Calculated properties

formula  symmetry  system  functional  remark  E_form [eV]
AlInO3  R32, rhombohedral  neutral vacant oxygen site (next to 2 Al), 40-atom cell, chemical potentials of the pure elements  DFT-PBEsol  -  5.27
Ge4SnC3  P3m1  neutral Sn vacancy, 32-atom cell, from the pure elements  DFT-PBEsol  doubtful: it includes the strain energy of another functional's geometry  3.57